compound, space group, system, method, remark, hole conductivity effective mass (directional harmonic mean) [mₑ]
C18H10I2N2, #14, -, SCAN, -, 2.448
ordered K0.2Na0.8I, #71, -, LAK, -, 1.116
TlCu2InCl6, #148, -, WC, doubtful, 4.657
1T-platinum disulfide, -, +3% (10-10) biaxial strain, LMBJ, -, 0.681
AgF2H, R-3m, -, r2SCAN meta-GGA, doubtful, 6.098
tetrafluoroethylene, #14, at p = 2 GPa, r2SCAN+D3(BJ), doubtful, 3.599
Mg2Hg2S3Se, #160, -, PBEsol+D3, -, 0.242
Cu2NbVO6, #146, -1.5% strain applied along the [0001] axis, EV93, doubtful, 3.328